Task: estimate the r2SCAN result for 4H-SiC (P63mc) with Mn on 6.25% of the C sites (3.0×10²¹ cm⁻³) (periodic array of neutral dopants, site beside 4 Si (hexagonal), at the undoped r2SCAN lattice, site symmetry m, no spin-orbit coupling) (remark: not checked against measurements; another form is close in energy, and other methods may prefer it).
Answer: calculated center energy of the second-lowest minority-spin in-gap band relative to Ev 0.76 eV, calculated lower edge of the second-lowest minority-spin impurity band in the band gap relative to the VBM 0.45 eV, calculated E_top − E_VBM of the second-lowest minority-spin impurity band in the gap 1.20 eV, electron occupancy of the next-to-lowest minority-spin impurity band in the gap 100 %, manganese fraction of the 2nd-lowest minority-spin impurity band in the gap 58 % and contribution of the neighbors of Mn to the second-lowest minority-spin impurity band in the gap 18 %

Q: What does r2SCAN give for magnesium-doped 4H-SiC (P6_3mc) containing 3.0×10²¹ cm⁻³ of substitutional Mg_Si (6.25% of that sublattice) (ordered neutral k-site dopants, 4 C neighbors, undoped-host lattice (r2SCAN), site sym. 3m, w/o SOC) (remark: not checked against measurements; another form is close in energy, and other methods may prefer it; the valence band edge is ill-defined)?
A: The calculated center energy of the second-lowest minority-spin in-gap band relative to Ev is 1.24 eV, the calculated lower edge of the second-lowest minority-spin impurity band in the band gap relative to the VBM is 0.69 eV, the calculated E_top − E_VBM of the second-lowest minority-spin impurity band in the gap is 1.56 eV, the electron occupancy of the next-to-lowest minority-spin impurity band in the gap is 0.0 %, the magnesium fraction of the 2nd-lowest minority-spin impurity band in the gap is 8 % and the contribution of the neighbors of Mg to the second-lowest minority-spin impurity band in the gap is 69 %.